Formula; Space group; Method; n(Rb 4p) per atom summed over filled states; Occupied Rb 4p band center relative to the valence band maximum [eV]; n(Tl 6s) per atom summed over filled states; Occupied Tl 6s band center relative to the valence band maximum [eV]; n(Tl 6p) per atom summed over filled states; Occupied Tl 6p band center relative to the valence band maximum [eV]
RbTlPbF4; I4mm; DFT-r2SCAN; 6.0; -7.98; 1.7; -2.68; 0.6; -2.29